Calculated properties

HISS gives O-deficient site (V_O) with added N close to the a-HfO$_{2}$/a-In$_{2}$O$_{3}$ interface (6.5 Å into the amorphous In2O3 from interface 1) (remark: one site in one model; shallow levels aren't counted; includes a wider rearrangement of the stack) a q for E$_{VBM}$ ≤ E$_{F}$ ≤ E$_{CBM}$ in a-In$_{2}$O$_{3}$ of 4 e.